First-principles data

- Bi3SbSe2STe3 [Cm]: PBE+D3 average electron effective mass 0.17 mₑ
- HfZrBr4Cl4 [No. 3]: PBE+D3(BJ) (remark: doubtful) average electron effective mass 4.34 mₑ
- Ga4TeSSe2 [No. 156]: PBE+D3 average electron effective mass 0.12 mₑ
- SnGeSi2O8 [No. 1]: LAK average electron effective mass 0.55 mₑ
- Hf4ZrSe10 (hafnium zirconium selenide) [No. 12]: vdW-DF-C09 (remark: doubtful) average electron effective mass 0.47 mₑ
- Y4In4AlGaN10 [P2/m]: PBEsol average electron effective mass 0.17 mₑ
- InGaSe3 (indium gallium selenide) [No. 160], free-standing 2D crystal, 1 layer: r²SCAN+rVV10 average electron effective mass 0.16 mₑ
- InGa2AlO6 [Cm]: WC average electron effective mass 0.24 mₑ
- ScInAl6N8 (scandium indium aluminum nitride) [No. 8]: PBEsol average electron effective mass 0.32 mₑ
- SnGeF4 [No. 4]: r²SCAN+rVV10+SOC (remark: doubtful) average electron effective mass 0.99 mₑ
- Bi4Sb4S6TeSe5 [No. 6]: PBE+D3(BJ) average electron effective mass 0.18 mₑ
- Y3AlIn2N6 (yttrium aluminum indium nitride) [No. 156]: PBEsol average electron effective mass 0.19 mₑ